Calculated properties

Ru–CH3NC(CH3)NCH2 bond cleavage in adsorbed Ru(CH3NC(CH3)NCH2) on Ru(10-15), with both fragments staying adsorbed was studied in rev-vdW-DF2 (remark: this method puts whole depositions too far uphill), where its reaction energy (each species adsorbed separately) equals -0.03 eV.